At the r²SCAN+D3(BJ) level, a neutral Te vacancy in Zr3Te2 [I4/mmm] (25-atom cell) shows a mean outward NN displacement Δr around the defect of -0.047 Å and a maximum host-atom displacement Δr_max of 0.076 Å.

At the r2SCAN level, a neutral vacancy on the Mg sublattice (site 1 of 2) in Mg3NiO4 [Cmmm] (32-atom cell) shows a mean outward NN displacement Δr around the defect of 0.178 Å and a maximum host-atom displacement Δr_max of 0.200 Å.

At the r2SCAN level, a neutral vacancy on the Sn sublattice in CsSn2Br5 [Fmmm] (32-atom cell) shows a mean outward NN displacement Δr around the defect of 0.086 Å and a maximum host-atom displacement Δr_max of 1.076 Å.

According to r2SCAN, a neutral Cu antisite on the Al site (site 3 of 3) in CuAl5 [P-3m1] (24-atom cell) has a mean outward NN displacement Δr around the defect of -0.017 Å and a maximum host-atom displacement Δr_max of 0.041 Å.

According to r2SCAN, a neutral Sb antisite on the As site (site 2 of 2) in Ga6PAs2Sb3 [Cm] (36-atom cell) has a mean outward NN displacement Δr around the defect of 0.131 Å and a maximum host-atom displacement Δr_max of 0.145 Å.

According to r²SCAN+D3(BJ), a neutral Se antisite on the S site (next to 1 Mo and 2 Ta) in TaMoS2Se2 [Pmc21] (24-atom cell) has a mean outward NN displacement Δr around the defect of 0.061 Å and a maximum host-atom displacement Δr_max of 0.083 Å.

According to r2SCAN, a neutral vacancy on the Cd sublattice (site 2 of 4) in Cd2ZnSSe2 [Pm] (48-atom cell) has a mean outward NN displacement Δr around the defect of -0.231 Å and a maximum host-atom displacement Δr_max of 0.346 Å.

According to r2SCAN, a neutral In antisite on the Te site (site 2 of 4) in In4GaTe4Se [Imm2] (30-atom cell) has a mean outward NN displacement Δr around the defect of -0.087 Å and a maximum host-atom displacement Δr_max of 0.126 Å.

At the r2SCAN level, a neutral Zr antisite on the Zn site in Zr4ZnGa [P4/mcc] (24-atom cell) shows a mean outward NN displacement Δr around the defect of 0.063 Å and a maximum host-atom displacement Δr_max of 0.086 Å.

At the r²SCAN+D3(BJ) level, a neutral Te antisite on the Ti site in TiMoSe3Te [P3m1] (24-atom cell) shows a mean outward NN displacement Δr around the defect of 0.172 Å and a maximum host-atom displacement Δr_max of 0.204 Å.

At the r2SCAN level, a neutral vacancy on the Zr sublattice (14-fold site) in Zr3ZnN [Cmcm] (30-atom cell) (remark: doubtful: a label or description may not fit the structure that was computed) shows a mean outward NN displacement Δr around the defect of 0.083 Å.

At the r2SCAN level, a neutral vacancy on the S sublattice (2-fold site) in HfSnS2Se2 [C2] (24-atom cell) (remark: doubtful: the result may have an error that comes from the set-up or the analysis) shows a mean outward NN displacement Δr around the defect of 0.495 Å.